First-principles data

With r2SCAN-D4//ωB97X-D3(BJ), we obtain for the gas-phase dissociative ionization e⁻ + RuHF3 → RuHF2 + F⁺ + 2 e⁻ (remark: not checked against measurements; a ground state's spin is unsure) a thermochemical threshold energy at 0 K of 20.82 eV.
Calculations on H2O adsorbed on a full inhibitor layer of iodoethane (bound by EtI → C2H5* + I*; 2.7 per nm²) on clean Cu(111) (supercell area of 1.48 nm²) with RPBE//r2SCAN+rVV10 (remark: r2SCAN+rVV10 missed its lab check on layers' densities and losses) yield a molecular adsorption energy (negative if bound) of 0.54 eV.
With ωB97M-V/SMD//B3LYP-D4, we obtain for the first intermediate in the aqueous cleavage of the Si-O bond of Si(OSiH3)2F-OSiH3 (a cluster model of SiO2) by water (helped by H2PO4⁻) (3 further explicit waters, etchant at 1 mol/L, associative path; at this point: adduct) a Si-O Wiberg bond order (bond to the leaving group) of 0.66, an intrinsic atomic orbital charge on the central Si of 1.90 e and an intrinsic atomic orbital charge on the leaving O of -1.00 e.
Calculations on an isolated system of one neutral phosphorus atom and one neutral barium atom (lowest state found, E(AB) − E(A) − E(B)) with scalar-relativistic CCSD(T) (remark: not checked against measurements) yield an interaction energy (1.8 Å apart) of 6.126 eV, an interaction energy (2 Å apart) of 1.742 eV, an interaction energy (2.2 Å apart) of -0.335 eV and an interaction energy (2.4 Å apart) of -1.179 eV.
Calculations on a single Co atom adsorbed on the Cl-passivated Si(100)-2×1 surface with one Cl per dimer atom with rev-vdW-DF2 (remark: the same calculation in r2SCAN+rVV10 missed its lab check on barriers; it lies within the top layers, so is no ordinary adatom; functionals disagree on its spin) yield a hopping diffusion barrier in the easiest direction of 1.432 eV.
Calculations on a Ga atom (bonded to 4 O; 3.62 Å from the defect) at an O vacancy holding one H (charge -1; as H on metal; the missing O was bonded to 1 In and 2 Ga; nearest metals Ga at 1.9 Å, In at 2.0 Å, Ga at 2.4 Å, Ga at 3.4 Å and Ga at 3.6 Å) in indium gallium oxide (amorphous, 1 In per 5 Ga) with r²SCAN (remark: not checked against measurements; a learned potential made the glass; metals trap two of the electrons, and in HSE06 such forms are almost never as stable as charge +1; without the cell's charged background, about 0.2 eV higher per unit of positive charge; with the core hole its sign may differ) yield an initial-state Ga 1s binding-energy shift (relative to its element's mean in the defect-free film) of 0.14 eV and an initial-state Ga 1s binding-energy shift (relative to the same atom without the defect) of -0.07 eV.
Calculations on the reaction Ru(C6H6)(chd)* → Ru(chd)* + C6H6* on Ru(0001) (chd: 1,3-cyclohexadiene) with r2SCAN+rVV10//rev-vdW-DF2 (remark: this method puts whole depositions too far uphill) yield a reaction energy (each species adsorbed separately) of -2.71 eV.
With HSE06 on r2SCAN geometries, we obtain for a Zn atom (bonded to 4 O; 2.58 Å from the defect) at an O vacancy holding two H (charge +2; as one H on metal and a hydroxyl; the missing O was bonded to 4 In; nearest metals In at 2.0 Å, In at 2.1 Å, In at 2.4 Å, In at 2.6 Å and In at 3.5 Å) in indium zinc oxide (amorphous, 1 In per 1 Zn) (remark: such values missed their lab check; a learned potential made the glass) a quadrupole coupling C_Q of ⁶⁷Zn of -22.9 MHz.
With PBEsol on r2SCAN+rVV10 geometries, we obtain for a free-standing (101) film of 3 cation layers cut from tetragonal (P42/nmc) Hf0.5Zr0.5O2 (indexed on a 3.6 × 3.6 × 5.2 Å cell, Hf and Zr in alternate planes, in-plane lattice relaxed, with areas as cut, bare) (remark: not checked against measurements; the film left that phase as it relaxed, and what it became depends on the search) an excess energy per surface area (mean of both faces, relative to the crystal) of 0.941 J/m², an energy relative to the bulk monoclinic (P21/c) phase of 547.9 meV per cation and a magnitude of the difference between its faces' vacuum levels of 0.02 eV.
Calculations on tetragonal (P42/nmc) Hf0.5Zr0.5O2 with Y on 6.25% of the cation sites and compensating vacancies on 1.56% of the O sites (clamped to the polar phase's (111) plane at -1% biaxial strain, in its own lowest orientation, one quasi-random Hf15Zr15Y2O63 cell) with r2SCAN+rVV10 (remark: this method missed its lab check; the tetragonal cell is distorted, and is tetragonal only on average) yield a mean static permittivity (at fixed strain) of 32.7, a static permittivity normal to the film (at fixed strain, with its fourfold axis at about 55° to the film's normal) of 31.4, a lowest principal static permittivity (at fixed strain) of 20.6, a middle principal static permittivity (at fixed strain) of 35.3 and a highest principal static permittivity (at fixed strain) of 42.2.
Calculations on the reaction NiCp(NO)* → Ni(cyclo[CCHCHCHCH])(NO)* + H* on Ni-terminated δ-Ni2Si(100) (axes b < a < c) with harmonic transition-state theory on RPBE//rev-vdW-DF2 yield a log10 of the forward rate constant in s⁻¹ (200 °C) of 2.5, a log10 of the forward rate constant in s⁻¹ (300 °C) of 4.4, a log10 of the forward rate constant in s⁻¹ (400 °C) of 5.8, a log10 of the backward rate constant in s⁻¹ (300 °C, per site at unit coverages) of 9.7 and a log10 of the reaction probability per collision from the gas (300 °C) of -1.6.
Calculations on the gas-phase DEA reaction CFCl$_2$I + e⁻ → CFCl$_2$⁻ + I with CCSD(T)//ωB97X-D3(BJ) (remark: not checked against measurements) yield a thermochemical threshold energy at 0 K of -0.23 eV.
With ωB97M-V//ωB97X-D3(BJ), we obtain for the gas-phase dissociative electron attachment e⁻ + SnMe3(dmae) → SnMe2(dmae) + CH3⁻ (dmae: 2-dimethylaminoethoxo) (remark: not checked against measurements) a thermochemical threshold energy at 0 K of 2.77 eV.
With r2SCAN+rVV10//rev-vdW-DF2, we obtain for NH$_3$(ads) → NH$_2$(ads) + H(ads) on Mo(110) at a F precoverage of 10.7 nm⁻² (A = 1.12 nm²) (remark: the same calculation in rev-vdW-DF2 missed its lab check on clean surfaces' barriers; the layer has a lower arrangement that the search missed; the barrier may be too high, as the path starts above the reactants' lowest state) an activation barrier from the adsorbed reactant of 1.02 eV, a reverse activation barrier from the separately adsorbed products of 1.56 eV and an energy of the transition state less that on the clean surface, both relative to the gas of 0.12 eV.
Calculations on the band of the umbrella of CH3 bonded to N (mixed with the antisymmetric deformation of CH3 bonded to Si; 2 modes per cell) at the reacting site after the step O-H* + SiMe2(NMe2)2 → O-SiMe2(NMe2)* + HNMe2 on hydroxylated α-cristobalite SiO$_2$(101) (single silanols, 4.9 OH/nm²) (simulation cell of 1.6 nm²) with PBEsol (remark: such values missed their lab check in r2SCAN+rVV10; the product may have lower forms) yield a harmonic wavenumber (intensity-weighted mean) of 1389 cm-1.
With LDA, we obtain for polar Pca2₁ HfO$_2$ containing Lu on 12.5% of cation sites together with compensating O-site vacancies on 3.12% of O sites (zero stress, one Hf$_{28}$Lu$_4$O$_{62}$ special quasirandom structure (SQS)) (remark: not checked against measurements) a Hill bulk modulus of 226 GPa and a Hill shear modulus of 95 GPa.